First-principles data

Formula, Symmetry, System, Functional, Surface energy σ [J/m^2]
Nd2Os3B5(20-1), "C2, #5", -, DFT-r2SCAN, 2.02
Cu3MgGaGeO6(13-1), "C2, #5", -, DFT-r2SCAN, 0.89
MoZn4In7Sn4Sb16(102), "P-4, #81", -, r2SCAN+rVV10, 0.62
IrCu2Zn, P4/mmm, (001) surface, DFT-r2SCAN, 1.98
LaPdGa6(100), "P4/mmm, #123", -, DFT-r2SCAN, 0.93
Ta3Co20B6(100), "Fm-3m, #225", -, DFT-r2SCAN, 3.07
Ge6B7As6N7(0001), "P-6, #174", -, DFT-r2SCAN, 0.03
Ho3Cu3AlSi2(30-31), "P-62m, #189", -, DFT-r2SCAN, 1.51